Q: What does r2SCAN+rVV10 give for a free-standing (101) film of 5 cation layers cut from tetragonal (P42/nmc) HfO2 (indexed on a 3.6 × 3.6 × 5.2 Å cell, with 2 H2O taken up on each face per 45 Å² cell) (remark: not checked against measurements; it may have no barrier to the lower form; sensitive to the arrangement of H; only metastable)?
A: The magnitude of the difference between its faces' vacuum levels is 0.01 eV and the change in ionisation energy from the bare film (from the bulk band edge, mean of both faces) is -0.30 eV.

Q: What does LDA on r2SCAN+rVV10 geometries give for an unsupported (110) nanosheet of 10 cation layers taken from cubic rock-salt MgO (Fm-3m) (cell: 2×2, cell area: 50 Å², H₂O uptake: 7 per face per cell) (remark: not checked against measurements; some molecules are loosely bound and turn easily; sensitive to the arrangement of H)?
A: The magnitude of the difference between its faces' vacuum levels is 0.01 eV.

Q: What does r2SCAN+rVV10 give for a Pca2_1 ZrO₂ (010) slab in vacuum (6 cation layers) (polar axis along c, 2 O replaced by NH on each surface per 27 Å² cell) (remark: not checked against measurements; sensitive to the arrangement of H)?
A: The magnitude of the difference between its faces' vacuum levels is 0.00 eV and the change in ionisation energy from the bare film (from the bulk band edge, mean of both faces) is -1.46 eV.

Task: estimate the r2SCAN+rVV10 result for a freestanding Al₂O₃ thin film with (100) surfaces and 6 cation layers derived from the bulk θ structure (C2/m) (indexed using lattice parameters 11.8, 2.9 and 5.6 Å, 2×1 simulation cell, 1 NH₃ per 33 Å² added to each of the two surfaces) (remark: not checked against measurements; sensitive to the arrangement of H).
Answer: magnitude of the difference between its faces' vacuum levels 0.00 eV and change in ionisation energy from the bare film (from the bulk band edge, mean of both faces) -2.67 eV

Task: estimate the LDA on r2SCAN+rVV10 geometries result for a free-standing (010) film of 4 cation layers cut from polar orthorhombic (Pca21) Hf0.5Zr0.5O2 (polar axis c, Hf and Zr in alternate planes, with 2 H2O taken up on each face per 27 Å² cell) (remark: not checked against measurements; sensitive to the arrangement of H).
Answer: magnitude of the difference between its faces' vacuum levels 0.00 eV

Task: estimate the r2SCAN+rVV10 result for a wurtzite AlN (112̄0) slab model (space group P63mc, 10 cation layers, no substrate) (with 4 adsorbed H₂O per face in a 27 Å² surface unit cell) (remark: not checked against measurements; some molecules are loosely bound and turn easily; sensitive to the arrangement of H).
Answer: magnitude of the difference between its faces' vacuum levels 0.00 eV and change in ionisation energy from the bare film (from the bulk band edge, mean of both faces) 0.92 eV

Task: estimate the PBEsol on r2SCAN+rVV10 geometries result for a free-standing (100) film of 6 cation layers cut from rutile (P42/mnm) TiO2 (2×2 cell, with 3 HF taken up on each face per 54 Å² cell) (remark: not checked against measurements; sensitive to the arrangement of H).
Answer: magnitude of the difference between its faces' vacuum levels 0.01 eV

Task: estimate the r2SCAN on r2SCAN+rVV10 geometries result for a free-standing β-Ga₂O₃ (001) slab (C2/m phase) with 6 cation layers (indexed on a 12.2 × 3.0 × 5.8 Å cell, 2×1 cell, with 2 × (O replaced by NH) on each face per 37 Å² cell) (remark: not checked against measurements; sensitive to the arrangement of H).
Answer: magnitude of the difference between its faces' vacuum levels 0.00 eV

Task: estimate the LDA on r2SCAN+rVV10 geometries result for a wurtzite GaN (112̄0) slab model (space group P63mc, 10 cation layers, no substrate) (with 1 adsorbed NH₃ per face in a 29 Å² surface unit cell) (remark: not checked against measurements; sensitive to the arrangement of H).
Answer: magnitude of the difference between its faces' vacuum levels 0.00 eV

Q: What does r2SCAN+rVV10 give for c-CeO₂(110) (fluorite, Fm-3m, free-standing slab, 8 cation layers) (with 1 adsorbed H₂O per face in a 42 Å² surface unit cell) (remark: not checked against measurements; sensitive to the arrangement of H)?
A: The magnitude of the difference between its faces' vacuum levels is 0.04 eV and the change in ionisation energy from the bare film (from the bulk band edge, mean of both faces) is 0.87 eV.